Q: What does HSE06 ΔSCF give for a Si atom (bonded to 4 C at 1.85 to 1.90 Å; 3.6 Å from the defect's centre; 5.8 Å into the 4H-SiC from the interface at the Si face (0001) of 4H-SiC) at interstitial H (charge -1; 7.0 Å into the 4H-SiC from the interface at the C face (000-1) of 4H-SiC) in a stack of 4H-SiC/SiO2 heterostructure formed on the polar faces (model no. 3) (remark: atoms' shifts narrowly missed their lab check; one small model of the interface; the frozen core made Si's shifts 12% too large in test molecules)?
A: The Si 2p CLS vs. the same atom with the defect absent is -0.41 eV.

Q: What does PBEsol ΔSCF on HSE06 geometries give for a Si atom (bonded to 4 N at 1.72 to 1.78 Å; 2.7 Å from the defect's centre; 3.8 Å into the amorphous Si3N4 from the interface) at an N vacancy (charge +1; 1.6 Å into the amorphous Si3N4 from the interface) in a stack of Si3N4-covered Si(001) (remark: atoms' shifts narrowly missed their lab check; one small model of the interface; the frozen core made Si's shifts 12% too large in test molecules; includes this model's interface dipole)?
A: The Si 2p XPS chemical shift from the mean binding energy inside the defect-free silicon is 2.72 eV, the initial-state (IS) core-level shift ΔE_IS of Si 2p, with the mean binding energy inside the defect-free silicon taken as zero is 1.50 eV and the final-state relaxation part of the Si 2p chemical shift vs. the average line inside defect-free silicon is 1.22 eV.

Q: What does HSE06 ΔSCF give for a Si atom (bonded to 3 O at 1.62 to 1.64 Å and 1 Si at 2.37 Å; 1.4 Å from the defect's centre; 3.5 Å into the amorphous SiO2 from the interface at the Ga face (0001) of GaN) at an O vacancy (charge 0; 2.5 Å into the amorphous SiO2 from the interface at the Ga face (0001) of GaN) in a stack of GaN/SiO2 heterostructure formed on the polar surfaces of GaN (remark: atoms' shifts narrowly missed their lab check; one small model of the interface; the frozen core made Si's shifts 12% too large in test molecules)?
A: The Si 2p CLS vs. the same atom with the defect absent is -0.79 eV.

Task: estimate the r²SCAN ΔSCF on HSE06 geometries result for a Si atom (bonded to 1 P at 2.34 Å and 3 Si at 2.35 to 2.40 Å; bonded to the added P; 0.8 Å into the Si from the interface) at a Si dangling bond (backed by two O and one Si) with P in place of the Si (charge 0; 1.5 Å into the amorphous SiO2 from the interface) in a stack of SiO2 on Si(110) (remark: atoms' shifts narrowly missed their lab check; one small model of the interface; the frozen core made Si's shifts 12% too large in test molecules).
Answer: Si 2p CLS vs. the same atom with the defect absent 0.07 eV

Task: estimate the PBEsol ΔSCF on r²SCAN geometries result for the V_C–Sc_Si pair in 4H-carborundum [No. 186] (4H polytype, charge -1, on the C site with 4 Si at 1.88 to 1.90 Å and the Si site with 4 C at 1.88 to 1.89 Å, atom: Si with 3 C at 1.90 to 1.91 Å, 1.9 Å from the defect) (remark: such values missed their lab check; the ground state's spin is unsure; the frozen core may make Si's shifts 10 to 20% too large).
Answer: ΔE_B(Si 2p) relative to the same site in the perfect lattice -1.33 eV and ΔE_B(Si 2p) relative to the perfect-crystal Si site average -1.31 eV

Q: What does HSE06 ΔSCF give for a Si atom (bonded to 4 O at 1.61 to 1.67 Å; 4.1 Å from the defect's centre; 1.2 Å into the amorphous SiO2 from the interface) at an O vacancy with added N (charge +5; 0.9 Å into the amorphous InGaZnO4 from the interface) in a stack of non-crystalline SiO2 layer over a non-crystalline InGaZnO4 underlayer (remark: atoms' shifts narrowly missed their lab check; one small model of the interface; includes a wider rearrangement of the stack; an unsure alignment; atoms move off their sites; the frozen core made Si's shifts 12% too large in test molecules)?
A: The ΔE_B(Si 2p) referenced to the average line position inside the a-SiO2 layer without the defect is 0.86 eV.

Task: estimate the HSE06 ΔSCF result for a Si atom (bonded to 3 N at 1.75 to 1.79 Å and 1 Si at 2.42 Å; 1.5 Å from the defect's centre; 0.5 Å into the amorphous Si3N4 from the interface) at an O vacancy (charge -1; spin moment 1 μB; 0.3 Å into the amorphous Si3N4 from the interface) in a stack of SiO2/Si3N4 interface (remark: atoms' shifts narrowly missed their lab check; one small model of the interface; the mean of any spin-split line; the carrier is trapped on other atoms nearby; the frozen core made Si's shifts 12% too large in test molecules).
Answer: Si 2p CLS vs. the same atom with the defect absent -1.09 eV

Q: What does HSE06 ΔSCF give for a Si atom (bonded to 4 Si at 2.31 to 2.35 Å; 2.8 Å from the defect's centre; 5.1 Å into the Si from the interface) at interstitial H (charge +1; 5.4 Å into the Si from the interface) in a stack of Si4O5N2-covered Si(001) (remark: atoms' shifts narrowly missed their lab check; one small model of the interface; the frozen core made Si's shifts 12% too large in test molecules)?
A: The Si 2p XPS chemical shift from the mean binding energy inside the defect-free silicon is 0.29 eV.

Task: estimate the PBEsol ΔSCF on HSE06 geometries result for a Si atom (bonded to 1 H at 1.51 Å, 1 O at 1.72 Å and 3 Si at 2.36 to 2.45 Å; bonded to the added H; 0.4 Å into the Si0.75Ge0.25 from the interface) at interstitial H (charge -1; 0.1 Å into the Si0.75Ge0.25 from the interface) in a stack of SiO2/Si0.75Ge0.25(110) strained to Si (remark: atoms' shifts narrowly missed their lab check; one small model of the interface; the frozen core made Si's shifts 12% too large in test molecules).
Answer: shift in the silicon 2p core-electron binding energy from its mean inside the pristine Si0.75Ge0.25 -0.08 eV, Si 2p initial-state shift with respect to the average binding energy in the interior of the Si0.75Ge0.25 without the defect -0.47 eV and core-hole screening term in the silicon 2p photoemission shift from the mean line inside the Si0.75Ge0.25 before the defect is introduced 0.39 eV

Task: estimate the PBEsol ΔSCF on HSE06 geometries result for a Si atom (bonded to 4 O at 1.58 to 1.79 Å; 2.3 Å from the defect's centre; 6.2 Å into the amorphous SiO2 from the other interface) at an O vacancy (charge +2; 6.2 Å into the amorphous SiO2 from the interface) in a stack of m-phase HfO2(001) on an amorphous SiO2 layer (remark: atoms' shifts narrowly missed their lab check; one small model of the interface; includes a wider rearrangement of the stack; not converged with the cell's size; the frozen core made Si's shifts 12% too large in test molecules).
Answer: ΔE_B(Si 2p) referenced to the average line position inside the a-SiO2 layer without the defect 1.37 eV, silicon 2p chemical shift excluding final-state screening, referred to the average photoemission line inside the amorphous SiO2 film without the defect 1.52 eV and screening contribution to the Si 2p binding-energy shift with respect to the average inside the a-SiO2 without the defect -0.15 eV

Task: estimate the r²SCAN ΔSCF on HSE06 geometries result for a Si atom (bonded to 4 Si at 2.37 to 2.40 Å; 6.7 Å from the defect's centre; 1.6 Å into the Si from the Si/SiO2 interface at the channel's upper face) at interstitial H (charge -1; 2.7 Å into the amorphous SiO2 from the SiO2/ZrO2 interface nearest the channel's upper face) in a stack of ZrO2/SiO2/Si(001) (remark: atoms' shifts narrowly missed their lab check; one small model of the interface; the frozen core made Si's shifts 12% too large in test molecules).
Answer: Si 2p CLS vs. the same atom with the defect absent -0.03 eV

Task: estimate the PBEsol ΔSCF on r²SCAN geometries result for the Si_B–N_B pair in hexagonal boron nitride (at the measured lattice, charge +1, atom: Si with 4 N at 1.66 to 1.94 Å, part of the defect) (remark: such values missed their lab check; the frozen core may make Si's shifts 10 to 20% too large).
Answer: Si 2p XPS chemical shift vs. Si on the B site (q = +1) 0.09 eV

Task: estimate the r²SCAN ΔSCF result for a Si atom (bonded to 3 O at 1.65 to 1.67 Å and 1 N at 1.65 Å; bonded to the added N; 5.4 Å into the amorphous SiO2 from the electrode's outer plane) at N on O's site (4.4 Å into the amorphous SiO2 from the electrode's outer plane) in a stack of sandwich of non-crystalline SiO2 between ruthenium (0001) slabs enriched in oxygen by 1.1 atoms per nm² (remark: atoms' shifts narrowly missed their lab check; one small model of the interface; the shift's zero is unsure by a few tenths of an eV; the frozen core made Si's shifts 12% too large in test molecules).
Answer: Si 2p core-level shift relative to the mean binding energy 3 to 5.5 Å from the metal in defect-free amorphous SiO2 -2.49 eV

Q: What does HSE06 ΔSCF give for a Si atom (bonded to 2 O at 1.64 to 1.66 Å, 1 Si at 2.31 Å and 1 Ge at 2.33 Å; bonded to the added O; 0.7 Å into the Si0.75Ge0.25 from the Si0.75Ge0.25/SiO2 interface at the channel's upper face) at a Si dangling bond (backed by one Ge, one O and one Si) with added OH (charge 0; 0.2 Å into the amorphous SiO2 from the Si0.75Ge0.25/SiO2 interface at the channel's upper face) in a stack of HfO2/SiO2/strained-Si0.75Ge0.25(001) stack (Si in-plane lattice parameter) (remark: atoms' shifts narrowly missed their lab check; one small model of the interface; the alloy is an ordered stand-in; the frozen core made Si's shifts 12% too large in test molecules)?
A: The shift in the silicon 2p core-electron binding energy from its mean inside the pristine Si0.75Ge0.25 is 1.44 eV.

Q: What does HSE06 ΔSCF on r²SCAN geometries give for In on Ga's site next to Si on Ga's site in wurtzite GaN [P63mc] (charge +1, atom: Si with 4 N at 1.76 to 1.79 Å, part of the defect) (remark: such values missed their lab check; the frozen core may make Si's shifts 10 to 20% too large)?
A: The Si 2p XPS chemical shift vs. Si on the Ga site (q = +1) is -0.05 eV.

Task: estimate the HSE06 ΔSCF on r²SCAN geometries result for Si on P's site in zinc-blende GaP [F-43m] (charge -1, atom: Si with 4 Ga at 2.35 Å, part of the defect) (remark: such values missed their lab check; one k-point can split like atoms by about 0.3 eV; the frozen core may make Si's shifts 10 to 20% too large).
Answer: Si 2p XPS chemical shift vs. Si on the Ga site (q = +1) -3.62 eV